Calculated properties

Calculations on the reaction Ru(tmm)(CO)3 → Ru(tmm)(CO)2* + CO* (Ru(tmm)(CO)3 = tricarbonyl(trimethylenemethane)ruthenium) at a full inhibitor layer of imidazole (bound by imidazole → C3H3N2* + ½ H2; 3.9 per nm²) on bare TiN(100) (1.78 nm² cell) with r²SCAN+rVV10 (remark: not checked against measurements; other bonds change too; the inhibitors move aside, over an unknown barrier) yield a reaction energy (from the separated reactants to the adsorbed products) of 1.00 eV.
With transition-state theory on rev-vdW-DF2//r²SCAN+rVV10, we obtain for the reaction Hf(MeCp)2Me2 → Hf(MeCp)Me2* + MeCp* (Hf(MeCp)2Me2 = dimethylbis(methylcyclopentadienyl)hafnium) at a full inhibitor layer of butanethiol (bound by BuSH → C4H9S* + ½ H2; 6.1 per nm²) on bare W(110) (1.48 nm² cell, gas at 10 Pa) (remark: not checked against measurements; a structure isn't fully relaxed; a surface atom is drawn up, over an unknown barrier; from a constrained structure, not a true saddle; its electronic state is in doubt; the inhibitors move aside, over an unknown barrier; the top may be a constrained point on the way into the layer; with estimated vibrations) a log10 of the rate constant of the reaction from the adsorbed state in s⁻¹ (250 °C) of -79.7.
With HSE06-D3(BJ)//r²SCAN+rVV10, we obtain for the reaction O-H* + GaMe3 → O-GaMe2* + CH4 (GaMe3 = trimethylgallium) at a full inhibitor layer of (dimethylamino)trimethylsilane (bound by SiMe3(NMe2) + H* → SiC3H9* + C2H7N; 2.5 per nm²), less one molecule per cell, on amorphous HfO2 surface bearing 6.7 OH groups per nm² (surface cell area 1.19 nm²) (remark: not checked against measurements; one patch of a glass that a learned potential made) a transition-state energy (relative to the separated reactants) of -0.77 eV, an activation barrier (from the adsorbed state) of 0.39 eV, a shift of the transition-state energy by the inhibitor (inhibited less uninhibited surface, each at its best site) of -0.18 eV, a reaction energy (from the separated reactants to the adsorbed products) of -2.67 eV and a reaction energy (from the separated reactants to the separated products) of -2.36 eV.
Calculations on the reaction [C6H5N]H* + InMe3 → [C6H5N]InMe2* + CH4 (InMe3 = trimethylindium) at a full inhibitor layer of aniline (bound by aniline + OH* → C6H6N* + H2O; 4.5 per nm²), less one molecule per cell, on amorphous Al2O3 surface bearing 7.2 OH groups per nm² (A = 1.11 nm², P = 10 Pa) with transition-state theory on ωB97M-V//r²SCAN+rVV10 (remark: not checked against measurements; one patch of a glass that a learned potential made; the slab has a lower form; with estimated vibrations) yield a log10 of the net rate per site in s⁻¹, ignoring competing reactions (150 °C) of -6.8, a log10 of the net rate per site in s⁻¹, ignoring competing reactions (250 °C) of -5.9 and a log10 of the net rate per site in s⁻¹, ignoring competing reactions (350 °C) of -5.2.
With transition-state theory on rev-vdW-DF2//r²SCAN+rVV10, we obtain for the reaction C11H19O2* + H2 → Hthd + H* at a full inhibitor layer of 2,2,6,6-tetramethyl-3,5-heptanedione (enol) (bound by Hthd → C11H19O2* + ½ H2; 1.3 per nm²) on bare (110) face of molybdenum (A = 1.54 nm², P = 10 Pa) (remark: r2SCAN+rVV10 missed its lab check on layers' densities and losses) a Arrhenius activation energy of desorption of the gaseous product (250 °C) of 2.53 eV and a log10 of the rate constant of desorption of the gaseous product in s⁻¹ (250 °C) of -4.3.
Calculations on the reaction AlHMe2 → AlC2H6* + H* (AlHMe2 = hydridodimethylaluminium) on amorphous SiO2 with 4.1 OH per nm² (1.45 nm² cell, gas at 10 Pa) with transition-state theory on r²SCAN+rVV10 (remark: this method missed its lab check on sticking probabilities; one patch of a glass that a learned potential made; the slab has a lower form; with estimated vibrations) yield a log10 of the net rate per site in s⁻¹, ignoring competing reactions (150 °C) of -1.2, a log10 of the net rate per site in s⁻¹, ignoring competing reactions (250 °C) of 0.1, a log10 of the net rate per site in s⁻¹, ignoring competing reactions (350 °C) of -0.1 and a log10 of the net rate per site in s⁻¹, ignoring competing reactions (450 °C) of -0.4.
With transition-state theory on r²SCAN+rVV10, we obtain for TiI4 adsorbed on bare (111) face of copper (A = 0.88 nm², P = 10 Pa) a log10 of the equilibrium fractional coverage by the intact molecule, ignoring reactions (250 °C) of 0.0.
Calculations on the reaction MoCl5 → MoCl4* + Cl* at a full inhibitor layer of acetylacetone (enol) (bound by Hacac + OH* → C5H7O2* + H2O; 2.5 per nm²), less one molecule per cell, on disordered RuO2 layer on Ru(0001), with 3.8 OH per nm² (a model of ruthenium's native oxide) (surface cell area 1.57 nm²) with r²SCAN+rVV10 (remark: one patch of a glass that a learned potential made) yield a reacting Mo-Cl distance at the transition state of 3.12 Å and a reacting Cl-Ru distance at the transition state of 2.38 Å.
Calculations on the reaction Mo(C6H6)2 → Mo(C6H6)* + C6H6* on clean distorted cubic-phase TaN(100) (A = 1.54 nm², P = 10 Pa) with transition-state theory on r²SCAN+rVV10 (remark: this method missed its lab check on sticking probabilities; a lower, reacted state exists; from a constrained structure, not a true saddle; the ideal slab's distortion is peculiar to this cell; with estimated vibrations) yield a log10 of the reverse rate constant in s⁻¹ (250 °C) of -15.2.
With r²SCAN+rVV10, we obtain for the reaction N-H* + Ru(EtCp)2 → N-Ru(EtCp)* + EtCpH (Ru(EtCp)2 = bis(ethylcyclopentadienyl)ruthenium) at a full inhibitor layer of 1,2-ethanedithiol (bound by ethanedithiol + NH2* → C2H5S2* + NH3; 3.4 per nm²) on amorphous Si3N4 with 4.3×10¹⁴ cm⁻² NH2 and 4.3×10¹⁴ cm⁻² NH (surface cell area 1.16 nm²) (remark: an unconfirmed saddle; one patch of a glass that a learned potential made; the reference layer relaxed to a lower form; the slab has a lower form) a reacting H-C distance at the transition state of 1.82 Å, a reacting Ru-N distance at the transition state of 2.01 Å, a reacting N-H distance at the transition state of 2.96 Å, a reacting Ru-C distance at the transition state (shortest of 5) of 2.25 Å and a reacting Ru-C distance at the transition state (longest of 5) of 3.76 Å.
Calculations on H2 adsorbed on Si(100)-(2×1), with one H on each dimer atom, carrying the product of Ru(chd)(CO)3 → Ru(chd)(CO)2* + CO (A = 1.18 nm², P = 10 Pa) with transition-state theory on HSE06-D3(BJ)//r²SCAN+rVV10 (remark: not checked against measurements) yield a log10 of the equilibrium fractional coverage by the intact molecule, ignoring reactions (250 °C) of -7.3.
With r²SCAN+rVV10, we obtain for the reaction MoCl5 → MoCl4* + Cl* at a full inhibitor layer of bis(dimethylamino)dimethylsilane (bound by SiMe2(NMe2)2 + H* → SiC4H12N* + C2H7N; 2.0 per nm²), less one molecule per cell, on amorphous MoO3 with 4.1 × 10¹⁴ OH/cm² (model of Mo native oxide) (surface cell area 1.46 nm²) (remark: one patch of a glass that a learned potential made; the reference layer relaxed to a lower form) a reacting Mo-O distance at the transition state (shorter of two) of 1.87 Å, a reacting Mo-O distance at the transition state (longer of two) of 1.92 Å, a reacting Cl-Mo distance at the transition state (shorter of two) of 2.53 Å and a reacting Cl-Mo distance at the transition state (longer of two) of 3.10 Å.
With transition-state theory on optB88-vdW//r²SCAN+rVV10 (no better than guessing on published processes), we obtain for the initial uptake of MoOCl4 with no inhibitor on Ru(0001), with a full layer of H in fcc hollows versus amorphous SiO2 with 4.1 OH per nm² (precursor at 10 Pa) (remark: r2SCAN+rVV10 missed its lab check on sticking probabilities; first steps on ideal surfaces, not a film's selectivity; one patch of a glass that a learned potential made; the limits are for a further step that takes 1 s or no time; the slab has a lower form; this approach missed its lab check on selectivity; uptake on H-covered Ru may be too low) a lower limit of log10 of the uptake rate on H-covered Ru over that on SiO2 (250 °C) of -13.5, a lower limit of log10 of the uptake rate on H-covered Ru over that on SiO2 (400 °C) of -13.0, a lower limit of log10 of the uptake rate on H-covered Ru over that on SiO2 (550 °C) of -12.6, a upper limit of log10 of the uptake rate on H-covered Ru over that on SiO2 (250 °C) of -2.4, a upper limit of log10 of the uptake rate on H-covered Ru over that on SiO2 (400 °C) of -1.7 and a upper limit of log10 of the uptake rate on H-covered Ru over that on SiO2 (550 °C) of -1.1.
With transition-state theory on rev-vdW-DF2//r²SCAN+rVV10, we obtain for bis(ethylcyclopentadienyl)ruthenium adsorbed on a full inhibitor layer of (tert-butyl)(dimethylamino)dimethylsilane (bound by SiMe2(tBu)(NMe2) → SiC8H20N* + ½ H2; 1.9 per nm²), less one molecule per cell, on bare (0001) face of ruthenium (A = 1.57 nm², P = 10 Pa) (remark: not checked against measurements; the inhibitors move aside, over an unknown barrier; with estimated vibrations) a log10 of the equilibrium fractional coverage by the intact molecule, ignoring reactions (250 °C) of 0.0.